First-principles data

## BaPbPCl [Pmm2]
BEEF-vdW results
atomic volume: 33 Å3/atom

## Co5Sb2Y2 [P4/mmm, no. 123]
r²SCAN results
remark: doubtful
lowest zone-center optical phonon frequency (negative if imaginary): 24.55 cm⁻¹

## O6PbSr2Ti [R3, no. 146], constrained to the Sr2ZrPbO6 lattice
GGA-PBEsol results
average distance from each atom to its closest neighbor: 2.126 Å
mean distance d_avg of the 6 nearest atoms from the Ti site: 2.003 Å

## SrClI [C2/m]
DFT-LDA results
calculated smallest direct gap: 4.090 eV

## BaSbY [I4/mmm, no. 139]
r²SCAN results
calculated bandgap: 0.0 eV

## AlLiSe2 [Aem2, no. 39]
PET-MAD-S 1.6 (machine-learned potential) results
shear sound speed (polycrystalline): 2.376 km s⁻¹
ΘD (elastic): 275.7 K

## Ni3O4 [Cmmm], +3% biaxial strain in the (001) plane, other dimensions held
PET-OMAD-S (machine-learned potential) results
energy difference ΔE with respect to the unstrained lattice: 17.61 meV atom⁻¹
average in-plane stress (σxx + σyy)/2 (tensile > 0): 9.421 GPa

## Au6In2Ni [C2/m, no. 12]
SevenNet-l3i5 (machine-learned potential) results
lowest zone-center optical phonon frequency (negative if imaginary): 30.98 cm⁻¹